| compound | symmetry | system | method | remark | result |
|---|---|---|---|---|---|
| titanium dioxide(B) | - | Zr_{Ti} (6-fold site), 1 out of 12 | DFT-HSE06 | - | substitution energy -0.77 eV |
| PoGa2Se4 | I4/m, no. 87 | (100) facet, film thickness 11.3 Å | DFT-r2SCAN | - | surface energy 0.28 J/m² |
| MgY2Sc | P4mm, no. 99 | (110) facet, film thickness 7.4 Å | DFT-PBEsol | - | density of states within about 0.2 eV of the Fermi level 1.963 states/eV per atom |
| MgIn2GeN4 | I-42m, no. 121 | Zn_{Mg}, 1 out of 4 | DFT-PBEsol | - | substitution energy 1.57 eV |
| Ta3Au | P4/mmm, no. 123 | (110) facet, film thickness 4.8 Å | r2SCAN+rVV10 | - | density of states within about 0.2 eV of the Fermi level 0.960 states/eV per atom |
| Au12AgZn3 | P4/mmm, no. 123 | - | r2SCAN+SOC | - | density of states within about 0.4 eV of the Fermi level 0.291 states/eV per atom |
| Cu2ZnBr4 | I-42m, no. 121 | (101) facet, film thickness 5.0 Å | DFT-HSE06 | - | ionization potential 6.61 eV |
| Y3Au3Ag3InGa2 | Imm2 | - | DFT-PBEsol | - | volume 19.4 Å³ per atom |
| ScAuZnIn | F-43m, no. 216 | (110) facet, film thickness 11.7 Å | DFT-HSE06 | - | work function 4.25 eV |
| Pt5Zn3 | Cmmm, no. 65 | - | DFT-HSE06 | - | formation energy -0.58 eV per atom |
| Sn2SSe3 | Pmn21, no. 31 | sheet, 1 ML | r2SCAN+rVV10 | doubtful | ionization potential 6.36 eV |
| Al2TeSe4 | I4/m | Cl substituting for Se, 1 in 16 | DFT-HSE06 | doubtful: it includes the strain energy of another functional's geometry | substitution energy 0.13 eV |
| Ta3W2Mo2 | P-1, no. 2 | - | DFT-PBEsol | - | density of states within about 0.2 eV of the Fermi level 0.568 states/eV per atom; shear modulus (Hill average) 100.9 GPa; Young's modulus (Hill average) 268.1 GPa; Poisson's ratio (Hill average) 0.329; longitudinal speed of sound in a polycrystal 4.961 km/s; transverse speed of sound in a polycrystal 2.507 km/s |
| hafnium nitride | - | (11-20) film, about 8 Å thick, with zirconium in place of the outermost hafnium | DFT-PBEsol | - | density of states within about 0.2 eV of the Fermi level 0.367 states/eV per atom |
| PdIrTe3 | Cmc21, no. 36 | (010) facet, film thickness 10.4 Å | DFT-HSE06 | - | density of states within about 0.2 eV of the Fermi level 0.438 states/eV per atom |
| Ba2ScSnO6 | Fm-3m, no. 225 | neutral H_{i}, 30-atom simulation cell, with respect to the elemental phases | PET-MAD-S 1.6 (machine-learned potential) | - | formation energy -1.92 eV |
| ZrTa2Nb3 | P4/mmm, no. 123 | (110) facet, film thickness 7.0 Å | HSEsol | doubtful: it includes the strain energy of another functional's geometry | surface energy 2.31 J/m² |
| Pd4CuSn | C2/m, no. 12 | neutral Va_{Pd} (next to 2 Cu, 7 Pd and 3 Sn), 36-site supercell | DFT-r2SCAN | - | density of states within about 0.4 eV of the Fermi level 0.419 states/eV per atom |
| Ti5CrN6 | C2/m, no. 12 | W_{Ti} (site 3 of 3), 1 out of 15 | DFT-PBEsol | not the ground state | density of states within about 0.4 eV of the Fermi level 0.481 states/eV per atom; spin polarisation near the Fermi level 7.97 %; net spin moment of the cell 6.071 μB; largest spin moment on one atom 1.820 μB |
| Ca2Cu3ZnGa4 | P-4m2 | - | DFT-r2SCAN | - | density of states within about 0.4 eV of the Fermi level 0.402 states/eV per atom |
| Y8SnSb3Te4 | R-3m, no. 166 | - | DFT-PBEsol | - | bulk modulus 64 GPa |
| Ta2S3 | - | (110) film, about 11 Å thick | DFT-PBEsol | - | lattice constant a 6.978 Å; lattice constant b 8.737 Å; mean distance to the nearest neighbour 2.375 Å; height between the outermost atoms 10.59 Å |
| ZrTaSi | P4/nmm, no. 129 | neutral Va_{Zr}, 24-site supercell | r2SCAN+rVV10+SOC | - | density of states within about 0.4 eV of the Fermi level 0.546 states/eV per atom |
| CaLaNiCu | Amm2, no. 38 | (010) facet, film thickness 7.9 Å | vdW-DF-cx | - | density of states within about 0.2 eV of the Fermi level 0.903 states/eV per atom |